Computed values

| Crystal | System | Functional | Remark | Result |
|---|---|---|---|---|
| perovskite modification of SrTiO3 | epitaxial (111) film, 0% in-plane biaxial strain, R3c symmetry, axes apc ≤ bpc ≤ cpc | PBEsol on r2SCAN+rVV10 geometries | not checked against measurements; its symmetry isn't settled | mean Born dynamical charge of strontium in the a direction 2.55 e; mean Born charge of strontium in the b direction 2.55 e; mean Z*cc(Sr) 2.55 e; mean Born dynamical charge of titanium in the a direction 7.18 e; mean Born charge of titanium in the b direction 7.16 e; mean Z*cc(Ti) 7.16 e |
| 4-formula-unit SrTiO3 perovskite supercell with 1 La substituted for Sr and 1 Al for Ti | lowest arrangement found, (111) film at 0% biaxial strain, space group P1, pseudocubic axes a ≤ b ≤ c | PBEsol on r2SCAN+rVV10 geometries | not checked against measurements; for one orientation of the dopants | mean Born dynamical charge of strontium in the a direction 2.59 e; mean Born charge of strontium in the b direction 2.52 e; mean Z*cc(Sr) 2.65 e; mean Born dynamical charge of lanthanum in the a direction 4.11 e; mean Born charge of lanthanum in the b direction 4.39 e; mean Z*cc(La) 4.32 e |